[DFT-PBEsol] CoCrP(010) (Pnma), t_film = 7.0 Å: surface formation energy = 2.7 J/m²
[DFT-HSE06] RuNi4Al5 (C2/m), (100) surface, 17.8 Å film: work function Φ = 4.3 eV